Computed values

amorphous-phase InGaZnO<sub>4</sub>, O atom (neighbours Ga at 1.95 Å (which has 5 O), Zn at 2.06 Å (4 O), In at 2.12 Å (5 O), In at 2.29 Å (5 O); 1.58 Å from the defect) at an O vacancy (charge +2; the missing O was bonded to 1 In, 1 Ga and 2 Zn; nearest metals Ga at 2.0 Å, Zn at 2.1 Å, Zn at 2.2 Å, In at 2.4 Å and Ga at 3.5 Å), spectral broadening 1 eV, measured ZnO peak used as the energy calibration standard | r2SCAN with a full core hole (remark: not checked against measurements; a learned potential made the glass) | O K-edge absorption intensity at the top of peak 1 of 5 (as a cross section): 1.26 Mb | peak absorption cross section at the oxygen K edge (2nd peak out of 5): 0.78 Mb | absolute height of the 3rd of 5 oxygen K-edge absorption peaks: 0.65 Mb | O K-edge XAS intensity at the top of peak 4 of 5 (as a cross section): 0.67 Mb | O K-edge XAS intensity at the top of peak 5 of 5 (as a cross section): 0.42 Mb
amorphous In-Zn-O with In:Zn = 1:1, O atom (neighbours In at 2.07 Å (which has 5 O), Zn at 2.12 Å (4 O), In at 2.21 Å (6 O), In at 2.55 Å (5 O); 2.93 Å from the defect) at an O vacancy (charge +2; the missing O was bonded to 3 In; nearest metals In at 1.9 Å, In at 2.1 Å, In at 2.6 Å, Zn at 2.9 Å and Zn at 3.3 Å), spectral broadening 1 eV, measured ZnO peak used as the energy calibration standard | r2SCAN with a full core hole (remark: not checked against measurements; a learned potential made the glass) | O K-edge absorption intensity at the top of peak 1 of 2 (as a cross section): 0.99 Mb | peak absorption cross section at the oxygen K edge (2nd peak out of 2): 0.98 Mb
amorphous In-Ga-O with In:Ga = 3:1, O atom (neighbours Ga at 1.91 Å (which has 5 O), In at 2.23 Å (6 O), In at 2.25 Å (6 O), In at 2.36 Å (5 O)), 1 eV broadening applied, energies calibrated with the experimental ZnO peak, for defect-free quenched realization 1 after reorganising to a lower-energy structure | r2SCAN with a full core hole (remark: not checked against measurements; a learned potential made the glass) | O K-edge absorption intensity at the top of peak 1 of 2 (as a cross section): 1.49 Mb | peak absorption cross section at the oxygen K edge (2nd peak out of 2): 0.87 Mb
non-crystalline In–Ga–Zn oxide with [In]:[Ga]:[Zn] = 3:1:1, O atom (neighbours Zn at 1.98 Å (which has 5 O), Zn at 2.05 Å (5 O), In at 2.08 Å (5 O), In at 2.46 Å (6 O)), quenched structure 1, no defects, broadening of 1 eV, energy axis shifted so the ZnO peak matches experiment | LAK with a full core hole on r2SCAN geometries (remark: not checked against measurements; a learned potential made the glass) | O K-edge absorption intensity at the top of peak 1 of 3 (as a cross section): 1.03 Mb | peak absorption cross section at the oxygen K edge (2nd peak out of 3): 0.56 Mb | absolute height of the 3rd of 3 oxygen K-edge absorption peaks: 0.41 Mb
amorphous-phase Ga<sub>2</sub>O<sub>3</sub>, O atom (neighbours Ga at 1.93 Å (which has 4 O), Ga at 1.94 Å (4 O), Ga at 2.07 Å (5 O), Ga at 2.30 Å (5 O)), quenched structure 1, no defects, broadening of 1 eV, energy axis shifted so the ZnO peak matches experiment | r2SCAN with a full core hole (remark: not checked against measurements; a learned potential made the glass) | O K-edge absorption intensity at the top of peak 1 of 2 (as a cross section): 1.52 Mb | peak absorption cross section at the oxygen K edge (2nd peak out of 2): 0.96 Mb
amorphous In2O3, O atom (neighbours In at 2.07 Å (which has 6 O), In at 2.10 Å (6 O), In at 2.17 Å (6 O)), defect-free, quenched sample 4, 1 eV broadening, energy scale calibrated to ZnO's measured peak | r2SCAN with half a core hole (remark: not checked against measurements; a learned potential made the glass) | O K-edge absorption intensity at the top of peak 1 of 3 (as a cross section): 0.84 Mb | peak absorption cross section at the oxygen K edge (2nd peak out of 3): 1.04 Mb | absolute height of the 3rd of 3 oxygen K-edge absorption peaks: 0.36 Mb
non-crystalline In–Ga–Zn oxide with [In]:[Ga]:[Zn] = 1:3:6, O atom (neighbours Ga at 1.85 Å (which has 3 O), Zn at 1.99 Å (4 O), In at 2.17 Å (5 O); 2.41 Å from the defect) at an O vacancy (charge 0; the missing O was bonded to 1 In, 2 Ga and 1 Zn; nearest metals Ga at 1.7 Å, Ga at 1.7 Å, Zn at 1.8 Å, In at 2.7 Å and Ga at 3.2 Å), spectral broadening 1 eV, measured ZnO peak used as the energy calibration standard | r2SCAN with half a core hole (remark: not checked against measurements; a learned potential made the glass) | O K-edge absorption intensity at the top of peak 1 of 2 (as a cross section): 1.19 Mb | peak absorption cross section at the oxygen K edge (2nd peak out of 2): 0.63 Mb
amorphous In-Ga-O with In:Ga = 1:1, O atom (of a hydroxyl; neighbours Ga at 1.96 Å (which has 5 O), In at 2.09 Å (6 O); H at 1.008 Å; 1.01 Å from the defect) at interstitial H (charge +1; as a hydroxyl; nearest metals Ga at 2.5 Å, Ga at 2.7 Å, In at 2.7 Å, In at 2.7 Å and Ga at 2.8 Å), spectral broadening 1 eV, measured ZnO peak used as the energy calibration standard | r2SCAN with a full core hole (remark: not checked against measurements; a learned potential made the glass) | O K-edge absorption intensity at the top of peak 1 of 2 (as a cross section): 0.90 Mb | peak absorption cross section at the oxygen K edge (2nd peak out of 2): 1.25 Mb
amorphous In-Ga-Zn oxide (In:Ga:Zn = 1:1:2), O atom (neighbours Ga at 1.84 Å (which has 5 O), Zn at 1.98 Å (4 O), In at 2.11 Å (5 O), In at 2.35 Å (6 O)), defect-free, quenched sample 3, 1 eV broadening, energy scale calibrated to ZnO's measured peak | LAK with a full core hole on r2SCAN geometries (remark: not checked against measurements; a learned potential made the glass) | O K-edge absorption intensity at the top of peak 1 of 2 (as a cross section): 1.04 Mb | peak absorption cross section at the oxygen K edge (2nd peak out of 2): 0.58 Mb
non-crystalline In–Ga–Zn oxide with [In]:[Ga]:[Zn] = 1:3:2, O atom (neighbours Ga at 1.79 Å (which has 4 O), Zn at 1.93 Å (5 O), Zn at 1.94 Å (4 O)), quenched structure 2, no defects, broadening of 1 eV, energy axis shifted so the ZnO peak matches experiment | r2SCAN with a full core hole (remark: not checked against measurements; a learned potential made the glass) | O K-edge absorption intensity at the top of peak 1 of 4 (as a cross section): 0.95 Mb | peak absorption cross section at the oxygen K edge (2nd peak out of 4): 0.98 Mb | absolute height of the 3rd of 4 oxygen K-edge absorption peaks: 0.96 Mb | O K-edge XAS intensity at the top of peak 4 of 4 (as a cross section): 0.53 Mb
non-crystalline In–Ga–Zn oxide with [In]:[Ga]:[Zn] = 4:2:3, O atom (neighbours Zn at 1.93 Å (which has 4 O), Zn at 2.02 Å (4 O), In at 2.06 Å (5 O)), quenched structure 1, no defects, broadening of 1 eV, energy axis shifted so the ZnO peak matches experiment | LAK with a full core hole on r2SCAN geometries (remark: not checked against measurements; a learned potential made the glass) | O K-edge absorption intensity at the top of peak 1 of 3 (as a cross section): 0.99 Mb | peak absorption cross section at the oxygen K edge (2nd peak out of 3): 0.55 Mb | absolute height of the 3rd of 3 oxygen K-edge absorption peaks: 0.42 Mb
non-crystalline In–Ga–Zn oxide with [In]:[Ga]:[Zn] = 3:1:2, O atom (neighbours Zn at 2.07 Å (which has 4 O), In at 2.15 Å (5 O), In at 2.20 Å (5 O), In at 2.25 Å (5 O); 3.34 Å from the defect) at an O vacancy (charge +2; the missing O was bonded to 3 In and 1 Zn; nearest metals Zn at 1.9 Å, In at 1.9 Å, In at 2.6 Å, In at 2.9 Å and In at 3.0 Å), spectral broadening 1 eV, measured ZnO peak used as the energy calibration standard | r2SCAN with a full core hole (remark: not checked against measurements; a learned potential made the glass) | O K-edge absorption intensity at the top of peak 1 of 3 (as a cross section): 1.49 Mb | peak absorption cross section at the oxygen K edge (2nd peak out of 3): 0.75 Mb | absolute height of the 3rd of 3 oxygen K-edge absorption peaks: 0.41 Mb
non-crystalline In–Ga–Zn oxide with [In]:[Ga]:[Zn] = 5:1:6, mean spectrum of 8 random O atoms, quenched structure 4, no defects, broadening of 1 eV, energy axis shifted so the ZnO peak matches experiment | r2SCAN with a full core hole (remark: not checked against measurements; a learned potential made the glass) | O K-edge absorption intensity at the top of peak 1 of 2 (as a cross section): 0.87 Mb | peak absorption cross section at the oxygen K edge (2nd peak out of 2): 0.88 Mb
amorphous In-Zn oxide (In:Zn = 1:3), O atom (neighbours Zn at 2.00 Å (which has 4 O), Zn at 2.02 Å (4 O), Zn at 2.13 Å (4 O), In at 2.16 Å (5 O)), defect-free, quenched sample 1, 1 eV broadening, energy scale calibrated to ZnO's measured peak | r2SCAN with a full core hole (remark: not checked against measurements; a learned potential made the glass) | O K-edge absorption intensity at the top of peak 1 of 2 (as a cross section): 0.95 Mb | peak absorption cross section at the oxygen K edge (2nd peak out of 2): 1.09 Mb
non-crystalline In–Ga–Zn oxide with [In]:[Ga]:[Zn] = 2:1:1, O atom (of a hydroxyl; neighbours Zn at 1.97 Å (which has 4 O), Zn at 2.02 Å (4 O), In at 2.24 Å (6 O); H at 1.006 Å; 1.01 Å from the defect) at interstitial H (charge +1; as a hydroxyl; nearest metals Zn at 2.2 Å, Ga at 2.4 Å, Zn at 2.4 Å, In at 2.6 Å and In at 2.8 Å), spectral broadening 1 eV, measured ZnO peak used as the energy calibration standard | r2SCAN with half a core hole (remark: not checked against measurements; a learned potential made the glass) | absorption cross-section at the only O K-edge peak: 1.56 Mb